{"formula": "tetragonal CrMoO4", "sg": "I41md", "xc": "HSE06", "calculated smallest direct gap [eV]": 1.84}